Simulation summary

compound  case  theory  remark  shortest Cl–La bond length to the surface [Å]  maximum bond length r_max(Cl–La_surf) [Å]  height relative to the topmost heavy atom of the surface before adsorption [Å]
hexagonal La₂O₃ with a bare (0001) surface  Cl atom (bonded to 2 La of the surface) of reacted SiHCl3 (split into Cl2HSi (on La and O) and Cl (on La)), coverage 0.83 per nm²  r2SCAN+rVV10  other products may be lower  2.97  3.00  1.7